Formula	Symmetry	Case	Method	Formation energy from the elements [eV atom⁻¹]	lab value
Ga₂Te₃	C2/m, monoclinic	spin-unpolarized	r2SCAN+rVV10	-0.34	Ga2Te3 (F-43m): formation enthalpy = -199 kJ/mol (298 K, calorimetry)
Ca₂TaTe₄	P1̄, triclinic	-	r²SCAN	-1.24	-
ArSe₂	P2, monoclinic	-	r2SCAN+rVV10	0.02	-
HfC₂O₅	P1, triclinic	-	r2SCAN+rVV10	-2.13	-
SrInO₂(NO₂)	P1, triclinic	-	r²SCAN	-1.56	-
NbWS₅	P6₃mc, hexagonal	-	r2SCAN+rVV10	-0.74	-
W3Al	Pm-3n	-	r²SCAN	-0.08	-
AgSnBr₃	R3c, rhombohedral	-	r2SCAN+rVV10	-0.64	-
Ti₅W₃In₂	P4/mmm, tetragonal	-	r²SCAN	-0.14	-
Tl₃LuMg₂Cd₄Zn₆Sc₂S₁₈	P3̄m1, trigonal	spin-unpolarized	r²SCAN	-1.20	-
Ag₄RuO₅	I4/m, tetragonal	-	r²SCAN	-0.43	-
Nb₃Mo₂C	P2₁/m, monoclinic	-	r²SCAN	-0.28	-
Cu₄MgO₃	Pm, monoclinic	-	r²SCAN	-1.05	-
α-Bi₂Se₃	-	-	r2SCAN+D4	-0.44	formation enthalpy = -145.5 kJ/mol (298.15 K, selected average of experimental determinations)
WMn₂Fe₂Ge	Amm2, orthorhombic	-	r2SCAN+rVV10	0.03	-
Ca3Sc	Pbcm	-	r²SCAN	0.02	-